Simulation summary

Formula & Space group & Method & Result \\
\hline
Rb$_3$GaBi$_2$ & Ibam, no. 72 & r2SCAN+rVV10 & first-neighbor distance r(Ga–Bi) 2.84 Å; first-neighbor distance r(Rb–Bi) 3.59 Å \\
Fr$_5$Br$_4$F & I4, no. 79 & r2SCAN+rVV10 & first-neighbor distance r(Fr–F) 2.94 Å; first-neighbor distance r(Fr–Br) 3.56 Å \\
LaPd$_3$Al$_2$ & Cmcm, no. 63 & r²SCAN & first-neighbor distance r(Pd–Al) 2.48 Å; first-neighbor distance r(La–Pd) 2.94 Å \\
Ca2RhIr2 & Immm & r²SCAN & first-neighbor distance r(Ir–Ir) 2.41 Å; first-neighbor distance r(Rh–Ir) 2.63 Å; first-neighbor distance r(Ca–Rh) 3.02 Å \\
In$_6$Ga$_3$Sn & R32, no. 155 & r²SCAN & first-neighbor distance r(In–Ga) 2.84 Å; first-neighbor distance r(In–Sn) 3.02 Å \\
La$_3$Pd$_7$Ge$_2$ & I4/mmm, no. 139 & r²SCAN & first-neighbor distance r(Pd–Ge) 2.48 Å; first-neighbor distance r(La–Pd) 2.95 Å \\
Ba2CdZnAs2F2 & P-4m2 & r²SCAN & first-neighbor distance r(Ba–F) 2.64 Å; first-neighbor distance r(Cd–As) 2.69 Å; first-neighbor distance r(Zn–As) 2.69 Å \\
Na$_3$MnPu$_2$S$_6$ & C2/m, no. 12 & r²SCAN & first-neighbor distance r(Mn–S) 2.67 Å; first-neighbor distance r(Pu–S) 2.74 Å; first-neighbor distance r(Na–S) 2.88 Å \\
K4MnMo3O12 & P-1 & r2SCAN+U & first-neighbor distance r(Mo–O) 1.75 Å; first-neighbor distance r(Mn–O) 2.06 Å; first-neighbor distance r(K–O) 2.59 Å \\
Ca$_3$MgZn$_8$ & R3m, no. 160 & r²SCAN & first-neighbor distance r(Zn–Zn) 2.69 Å; first-neighbor distance r(Mg–Zn) 3.10 Å; first-neighbor distance r(Ca–Zn) 3.13 Å \\
Fr$_3$PaTe$_4$ & Cmmm, no. 65 & r2SCAN+rVV10 & first-neighbor distance r(Pa–Te) 2.91 Å; first-neighbor distance r(Fr–Te) 3.71 Å \\
Ti2Pt2Zn & P4/mbm & r²SCAN & first-neighbor distance r(Ti–Pt) 2.56 Å; first-neighbor distance r(Pt–Zn) 2.84 Å \\
BiCu$_2$RuO$_6$ & C2/c, no. 15 & r²SCAN & first-neighbor distance r(Cu–O) 1.87 Å; first-neighbor distance r(Ru–O) 1.92 Å; first-neighbor distance r(Bi–O) 2.13 Å \\
CsCd$_3$Br$_7$ & C2/m, no. 12 & r2SCAN+rVV10 & first-neighbor distance r(Cd–Br) 2.67 Å; first-neighbor distance r(Cs–Br) 3.48 Å \\
Sc$_2$VNi$_9$ & P4/mmm, no. 123 & r²SCAN & first-neighbor distance r(Ni–Ni) 2.45 Å; first-neighbor distance r(V–Ni) 2.45 Å; first-neighbor distance r(Sc–Ni) 2.56 Å \\
Sr$_3$RhC$_4$ & C2/m, no. 12 & r²SCAN & first-neighbor distance r(C–C) 1.29 Å; first-neighbor distance r(Rh–C) 2.00 Å; first-neighbor distance r(Sr–C) 2.70 Å \\
Ag2PbZrF8 & Pmmm & r²SCAN & first-neighbor distance r(Zr–F) 2.07 Å; first-neighbor distance r(Ag–F) 2.42 Å; first-neighbor distance r(Pb–F) 2.44 Å \\
Ti$_2$MnPt & P4/mmm, no. 123 & r²SCAN & first-neighbor distance r(Ti–Mn) 2.71 Å; first-neighbor distance r(Ti–Pt) 2.71 Å \\
TiIr$_4$Zn$_2$Ge & P4/mmm, no. 123 & r²SCAN & first-neighbor distance r(Ir–Ge) 2.60 Å; first-neighbor distance r(Ir–Zn) 2.60 Å; first-neighbor distance r(Ti–Ir) 2.65 Å \\
MnCu$_2$Au$_5$ & Pbam, no. 55 & r²SCAN & first-neighbor distance r(Mn–Au) 2.72 Å; first-neighbor distance r(Cu–Au) 2.75 Å \\
Sr2TiRuO6 & I4/m & r²SCAN & first-neighbor distance r(Ti–O) 1.95 Å; first-neighbor distance r(Ru–O) 1.97 Å; first-neighbor distance r(Sr–O) 2.67 Å \\
ScV$_2$O$_4$ & I4$_1$/amd, no. 141 & r2SCAN+U & first-neighbor distance r(Sc–O) 1.99 Å; first-neighbor distance r(V–O) 2.07 Å \\
Nb$_4$ZnGa & P4/mcc, no. 124 & r²SCAN & first-neighbor distance r(Ga–Ga) 2.58 Å; first-neighbor distance r(Zn–Zn) 2.58 Å; first-neighbor distance r(Nb–Zn) 2.69 Å \\
Ag$_2$TcBr$_6$ & R$\bar{3}$, no. 148 & r2SCAN+rVV10 & first-neighbor distance r(Tc–Br) 2.52 Å; first-neighbor distance r(Ag–Br) 2.75 Å \\